1. MgBaAsF (P4/nmm, tetragonal): r2SCAN meta-GGA rms displacement at 298 K (Ba, c) 0.104 Å, rms displacement at 298 K (Ba, perpendicular to c) 0.098 Å, rms displacement at 298 K (Mg, c) 0.109 Å, rms displacement at 298 K (Mg, perpendicular to c) 0.091 Å, rms displacement at 298 K (As, c) 0.099 Å, rms displacement at 298 K (As, perpendicular to c) 0.089 Å